Crystal  Theory  Remark  Result
orthorhombic PdGe (101) on a hexagonal LaSeF (10-12) substrate, lattice match 2  r2SCAN+rVV10 with HSE06 band edges  this method failed a lab check: a barrier's change between two metals on one substrate  n-SBH 0.717 eV; p-SBH 1.73 eV
junction between Cd0.5625Hg0.4375Se and ZnTe, strained to GaSb (001)  HSE06 + SOC  -  CBO (ZnTe − Cd0.5625Hg0.4375Se) 1.82 eV; VBO (Cd0.5625Hg0.4375Se − ZnTe) -0.469 eV; calculated bandgap of Cd0.5625Hg0.4375Se 0.608 eV; calculated bandgap of ZnTe 1.96 eV